DFT results

monoclinic Sr₂Na₄GeP₄ (Cc) | r2SCAN+rVV10 | electron effective mass: 0.30 electron masses